DFT results

PBEsol predicts that the (11-20) surface of HgMg3S2Se2 (space group P3m1) (8.3 Å film) has a γ_surf of 0.43 J/m².
PBE gives the point defect Zr_Sr in Ba₂SrPbO (space group P4/mmm, tetragonal) (+3.6% equibiaxial strain parallel to (001), Zr doping level 16.7%) a unit-cell parameter a of 5.704 Å, a unit-cell parameter c of 5.131 Å, an average of the 2 shortest interatomic distances from the doping site of 2.068 Å and a ΔV/V (per-atom volumes) of -0.490 %.
PBEsol predicts that InAl₂ (101̄0) (space group P3̄m1, trigonal) (slab thickness = 10.6 Å) has a work function of 3.94 eV.
PBEsol+D3(BJ) predicts that Zn substituting for In in InGaAl3N5 (space group R3m) (1 in 4) (remark: doubtful: it includes the strain energy of another functional's geometry) has an energy of substitution of 0.18 eV.
PW91 predicts that S substituting for N in Mg2SnSiN4 (space group I-4) (1 in 20) has a computed maximum gap around the Fermi energy of 1.812 eV and a computed energy separation between the highest filled and lowest empty states of 0.000 eV.
r2SCAN gives a neutral O vacancy (4-fold site) in Ba2LaNbO6 (space group C2/m) (40-atom cell, from the pure elements) a defect formation enthalpy ΔHf of 6.70 eV.
PBE+D3(BJ) predicts that the neutral point defect Sn_Te (next to 2 Sn and 1 Zr) in ZrSnTe₄ (space group P2/m, monoclinic) (supercell of 24 atoms) has an average displacement of first-nearest-neighbor atoms away from the defect site of 0.096 Å and a largest displacement of a host atom of 0.532 Å.
r2SCAN gives Ag substituting for Au in LuAu2In (space group Fm-3m) (1 in 16) a unit-cell parameter a of 6.864 Å, an average of the 8 shortest interatomic distances from the doping site of 3.006 Å and a ΔV/V (per-atom volumes) of 0.055 %.
r2SCAN predicts that Fe₃CoNi₂ (0 1 0) (space group C2/m, monoclinic) (slab thickness = 7.2 Å) has a work function of 4.64 eV.
PBE predicts that the (110) surface of zinc-blende SiGe (space group F-43m) (9.9 Å film, hydrogen-capped) has an EA of 3.44 eV.
PBE gives monoclinic hafnium(IV) oxide (0 1 0) (space group P2₁/c, monoclinic) (slab thickness = 10.4 Å) a mean nearest-neighbor separation of 2.032 Å, a slab thickness between the outermost nuclei of 9.367 Å and a shortest interatomic distance of 1.917 Å.
vdW-DF-cx predicts that the neutral point defect Nb_Ti in Ti₂NbAl₉ (space group C2/m, monoclinic) (supercell of 36 atoms) has a DOS within ~0.4 eV of EF of 0.326 states/eV per atom.